First-principles data

According to DFT-HSE06, an O vacancy near the polar 4H-SiC/SiO₂ interfaces (model 3) (5.2 Å inside the a-SiO₂ layer, measured from interface 2 with the C-face (0001̄) of 4H-SiC, site bonded to 2 Si atoms) (remark: one site in one model; a metastable level; this method missed its lab check) has a defect level (+1/0) above E_V of 4H-SiC of 0.17 eV, a +1/0 transition level below the CBM of 4H-SiC of 2.96 eV, a thermodynamic charge-state transition energy (+1/0) measured from the valence band top of amorphous SiO₂ of 2.67 eV and a CTL (+1/0) depth below the a-SiO₂ CBM of 4.81 eV.